orthorhombic tin magnesium oxide SnMgO2 (Cmc2_1, No. 36), 1 GPa / GLLB-SC / theoretical band-gap energy 2.72 eV
hexagonal lutetium aluminum carbide LuAl3C3 (P6_3/mmc, No. 194) / r²SCAN / theoretical band-gap energy 0.28 eV
MoGeSi (I4mm), +2.4% biaxial strain in the (001) plane / SCAN / theoretical band-gap energy 0.00 eV
cubic BaF2 (Fm-3m) / GW (G0W0@LDA) / theoretical band-gap energy 9.82 eV [observed: band gap 10.6 eV]
BeZn3Te4 (Cm), +3% uniaxial strain along [001] / PBE0@PBE / theoretical band-gap energy 2.98 eV
tetragonal strontium zirconium titanium oxide Sr2ZrTiO6 (I4/m, No. 87), 4 GPa / r²SCANh / theoretical band-gap energy 3.97 eV
tetragonal lead zirconium titanium oxide Pb2ZrTiO6 (P4/mmm, No. 123) / GW (G0W0@PBEsol) / theoretical band-gap energy 2.72 eV
rhombohedral SnCN2 (R-3m, No. 166) / HSE06@PBE / theoretical band-gap energy 0.98 eV
cubic lanthanum nickel titanium sulfide La2NiTiS6 (Fm-3m, No. 225) / HSEsol / theoretical band-gap energy 0.00 eV
calcite-type GaBO3 / WC / theoretical band-gap energy 3.90 eV
Ag7MnAs4 (P-42m), at 1 GPa / PBE / theoretical band-gap energy 0.00 eV
tetragonal In2PAs (I-42d, No. 122), +1.5% uniaxial deformation along [001] / HSE06 / theoretical band-gap energy 0.60 eV